Computed values

orthorhombic ordered Hg0.25Zn0.75O (Pmn21, No. 31), point defect Li_i by r²SCAN -> effective volume of one added lithium atom 6.0 Å^3, change in the cell's net magnetic moment due to a single lithium interstitial 0.00 Bohr magnetons
sapphire (aluminum oxide), point defect Li_i by r²SCAN -> effective volume of one added lithium atom 11.6 Å^3, change in the cell's net magnetic moment due to a single lithium interstitial 0.00 Bohr magnetons
tetragonal ordered Mg0.2Hg0.8Te (I-4m2, No. 119), point defect Li_i by r2SCAN+rVV10 -> effective volume of one added lithium atom 20.1 Å^3, change in the cell's net magnetic moment due to a single lithium interstitial 0.00 Bohr magnetons
tetragonal ZnBe3O4 (I-42m, No. 121), point defect Li_i by r²SCAN (remark: with one Be atom pushed out of its site) -> effective volume of one added lithium atom 15.9 Å^3